Calculated properties

Task: estimate the LAK on r2SCAN geometries result for an H atom (neighbours Ga at 1.56 Å (which has 3 O); nearest O at 2.58 and 2.69 Å) at interstitial H (charge -1; as H on metal; nearest metals Ga at 1.6 Å, Ga at 2.4 Å, Zn at 3.0 Å, Zn at 3.2 Å and Zn at 3.3 Å) in amorphous Ga-Zn oxide (Ga:Zn = 1:2) (remark: such values missed their lab check, which had only other elements; a learned potential made the glass; usually not the lowest form at this charge; includes a lasting rearrangement of the glass).
Answer: C_Q(²H) 0.080 MHz and EFG asymmetry parameter η 0.07

Task: estimate the hybrid DFT (HSE06) result for aluminum on the indium site near the interface of a-Al2O3 on a-In3GaZn2O8 (z = 2.3 Å into a-In3GaZn2O8 (z = 0 at interface 1), bonding neighbors: 5 O) (remark: one site in one model; a metastable level; the glass itself may hold the carrier; this method missed its lab check).
Answer: +1/0 trap level above the valence band edge of amorphous In3GaZn2O8 0.89 eV, conduction band minimum of amorphous In3GaZn2O8 minus the (+1/0) charge transition level 1.38 eV, +1/0 trap level above the valence band edge of amorphous Al2O3 0.73 eV and conduction band minimum of amorphous Al2O3 minus the (+1/0) charge transition level 4.71 eV